Formula	Case	Functional	Remark	Mean BEC of Gd [e]	Mean BEC of Hf [e]	Mean BEC of O [e]
vacancy-compensated Gd-doped HfO₂ (monoclinic, P21/c) with 6.25% Gd on cation sites and 1.56% vacancies on O sites	coherent with the (111) plane of the polar phase at 0% biaxial strain, in its own most stable orientation, one SQS supercell (Hf₃₀Gd₂O₆₃)	r²SCAN+rVV10	the monoclinic phase is strongly distorted	3.97	5.16	-2.58